DFT-HSE06 predicts that SiSn (P$\bar{3}$m1) (remark: doubtful) has a calculated lowest direct band-gap energy E$_{dir}$ of 0.895 eV.

DD-RSH-CAM predicts that MgC$_2$ (P4$_2$/mnm) has a calculated lowest direct band-gap energy E$_{dir}$ of 4.867 eV and a median energy of optical excitations of 8.913 eV.

TASK predicts that Pb$_3$HfMn$_2$O$_9$ (P$\bar{3}$m1) has a calculated lowest direct band-gap energy E$_{dir}$ of 1.520 eV.

HSE06+D3 predicts that C2Br6Zn (P21/c) (at 2 GPa) has a calculated lowest direct band-gap energy E$_{dir}$ of 3.649 eV and a direction-averaged hole mass m$_h$ (harmonic mean) of 1.080 mₑ.

HSE06@PBE predicts that YInN2 (C2/m) has a calculated lowest direct band-gap energy E$_{dir}$ of 2.389 eV.

DFT-PBEsol predicts that Rb2LiAgBr2Cl2 (Pmm2) has a calculated lowest direct band-gap energy E$_{dir}$ of 2.919 eV.

DFT (LDA) predicts that Sc$_2$InGaN$_4$ (Ima2) (7.5 GPa) has a calculated lowest direct band-gap energy E$_{dir}$ of 2.331 eV.

DD-r2SCANH predicts that C$_7$H$_8$Se (P2$_1$) (1 GPa) has a calculated lowest direct band-gap energy E$_{dir}$ of 5.446 eV.

DFT-HSE06 gives stannite-type CuMn$_2$InSe$_4$ (I$\bar{4}$2m) (+1% strain along [110], no Poisson relaxation) a calculated lowest direct band-gap energy E$_{dir}$ of 1.864 eV, a direction-averaged hole mass m$_h$ (harmonic mean) of 0.588 mₑ, a largest local magnetic moment (spin contribution) of 4.522 μ_B, an energy relative to the unstrained structure of 0.680 meV per atom and a stress along the uniaxial loading direction (positive for tension) of 0.834 GPa.

rVV10 predicts that Ba$_4$Bi$_2$S (I4/mmm) (3 GPa) has a calculated lowest direct band-gap energy E$_{dir}$ of 0.490 eV.

HSE06+D3(BJ) predicts that Sr$_3$Bi$_2$Se$_6$ (R$\bar{3}$m) (+1.2% [1$\bar{1}$00] uniaxial strain) has a calculated lowest direct band-gap energy E$_{dir}$ of 1.225 eV.

r2SCANh predicts that CaSeO$_3$ (P2$_1$/c) has a calculated lowest direct band-gap energy E$_{dir}$ of 5.815 eV.